Q: What does r2SCAN give for cubic Y6In2N in Fm-3m, #225?
A: The bulk elastic modulus is 63 GPa.

Task: estimate the r²SCAN+rVV10 result for monoclinic SbAsTe3 in C2/m, #12.
Answer: calculated Kane parameter Ep for the transition across the lowest direct bandgap 0.57 eV

Q: What does r2SCAN give for rhombohedral Mn2CrSbO6 in R3, #146?
A: The E_f is -1.97 eV/atom.

Task: estimate the r2SCAN result for inverse perovskite Er3InN.
Answer: spectral width of the transparent region above the lowest plasmon frequency 0.40 eV, width of the energy window where the principal components of Re ε differ in sign 0.00 eV, metric chroma (C*) 5, L* 78.4, CIELAB red–green component -2 and b* 5

Task: estimate the HSE06+D3 result for tetragonal Cd2GeTe4 in I-4, #82.
Answer: E_f -0.29 eV/atom

Q: What does r2SCAN give for monoclinic Ho2Mo2C3 in C2/m, #12 (remark: 4f moments left out)?
A: The net magnetization is 0.00 Bohr magnetons per atom.

Task: estimate the HSE06 with spin-orbit coupling where it matters, at 300 K result for chalcopyrite BeGeAs2 (carriers: holes).
Answer: HSE06 density-of-states hole mass mdh 0.41 m_e

Q: What does r2SCAN give for orthorhombic CaLu2O4 in Pnma, #62?
A: The calculated smallest direct gap is 4.05 eV.